Calculated properties

tetragonal PbZrO4 in No. 109; MACE-MPA-0 (machine-learned potential); elastic constant C44 59.27 GPa; Poisson's ratio (Hill average) 0.319; longitudinal speed of sound in a polycrystal 5.647 km/s; transverse speed of sound in a polycrystal 2.909 km/s; elastic Debye temperature 401.6 K
tetragonal InCd2Pt in No. 123; MACE-MPA-0 (machine-learned potential); elastic constant C44 8.31 GPa; Poisson's ratio (Hill average) 0.434; longitudinal speed of sound in a polycrystal 3.026 km/s; transverse speed of sound in a polycrystal 1.036 km/s; elastic Debye temperature 129.8 K
tetragonal RhYSi in No. 129; SevenNet-0 (machine-learned potential); elastic constant C44 36.07 GPa; Poisson's ratio (Hill average) 0.327; longitudinal speed of sound in a polycrystal 4.829 km/s; transverse speed of sound in a polycrystal 2.449 km/s; elastic Debye temperature 304.6 K
Ni7Zn in Fm-3m; PBEsol; elastic constant C44 142.1 GPa; largest spin moment on one atom 0.482 μB; Poisson's ratio (Hill average) 0.303; longitudinal speed of sound in a polycrystal 6.118 km/s; transverse speed of sound in a polycrystal 3.252 km/s; elastic Debye temperature 492.5 K
hexagonal CuHgCa2P2 in No. 187; PET-MAD-S 1.6 (machine-learned potential); elastic constant C44 29.90 GPa; Poisson's ratio (Hill average) 0.324; longitudinal speed of sound in a polycrystal 4.199 km/s; transverse speed of sound in a polycrystal 2.142 km/s; elastic Debye temperature 260.2 K
hexagonal W2GeC in No. 194; PET-OMat-S (machine-learned potential); elastic constant C44 98.37 GPa; Poisson's ratio (Hill average) 0.347; longitudinal speed of sound in a polycrystal 4.924 km/s; transverse speed of sound in a polycrystal 2.382 km/s; elastic Debye temperature 334.3 K
rhombohedral LaKSeTe in No. 160; PET-OMAD-S (machine-learned potential); elastic constant C44 16.22 GPa; Poisson's ratio (Hill average) 0.311; longitudinal speed of sound in a polycrystal 3.120 km/s; transverse speed of sound in a polycrystal 1.633 km/s; elastic Debye temperature 167.2 K
CaAg5 in P6/mmm; PET-OMAD-S (machine-learned potential); elastic constant C44 27.87 GPa; Poisson's ratio (Hill average) 0.325; longitudinal speed of sound in a polycrystal 3.880 km/s; transverse speed of sound in a polycrystal 1.974 km/s; elastic Debye temperature 242.4 K
rhombohedral ZnCN2 (zinc carbodiimide) in No. 166; PET-OMat-S (machine-learned potential); elastic constant C44 13.29 GPa; Poisson's ratio (Hill average) 0.357
rhombohedral AlGaY3N5 in No. 160; PET-OMat-S (machine-learned potential); elastic constant C44 17.14 GPa; Poisson's ratio (Hill average) 0.368; longitudinal speed of sound in a polycrystal 5.962 km/s; transverse speed of sound in a polycrystal 2.728 km/s; elastic Debye temperature 367.3 K
hexagonal SnInSc4C2 in No. 187; SevenNet-l3i5 (machine-learned potential); elastic constant C44 50.51 GPa; Poisson's ratio (Hill average) 0.268; longitudinal speed of sound in a polycrystal 5.579 km/s; transverse speed of sound in a polycrystal 3.141 km/s; elastic Debye temperature 392.4 K
tetragonal ordered Sn0.2Si0.8C in No. 82; PET-OMAD-S (machine-learned potential); elastic constant C44 185.2 GPa; Poisson's ratio (Hill average) 0.205; Vickers hardness (empirical estimate) 21.72 GPa; longitudinal speed of sound in a polycrystal 9.510 km/s; transverse speed of sound in a polycrystal 5.791 km/s; elastic Debye temperature 849.4 K
trigonal ordered InP0.25As0.75 in No. 156; PET-OMat-S (machine-learned potential); elastic constant C44 22.58 GPa; Poisson's ratio (Hill average) 0.276; Vickers hardness (empirical estimate) 3.948 GPa; longitudinal speed of sound in a polycrystal 4.051 km/s; transverse speed of sound in a polycrystal 2.255 km/s; elastic Debye temperature 243.7 K
trigonal ordered W0.5Mo0.5SiC2 in No. 156; PET-OMat-S (machine-learned potential); elastic constant C44 21.63 GPa; Poisson's ratio (Hill average) 0.380
rhombohedral ordered Hg0.4Zn0.6S0.6Te0.4 in No. 160; PET-MAD-S 1.6 (machine-learned potential); elastic constant C44 18.66 GPa; Poisson's ratio (Hill average) 0.329; longitudinal speed of sound in a polycrystal 3.627 km/s; transverse speed of sound in a polycrystal 1.833 km/s; elastic Debye temperature 207.8 K
InGe2Sb in I-42d; SevenNet-l3i5 (machine-learned potential); elastic constant C44 7.23 GPa; Poisson's ratio (Hill average) 0.412; Vickers hardness (empirical estimate) 1.311 GPa; longitudinal speed of sound in a polycrystal 3.284 km/s; transverse speed of sound in a polycrystal 1.271 km/s; elastic Debye temperature 138.9 K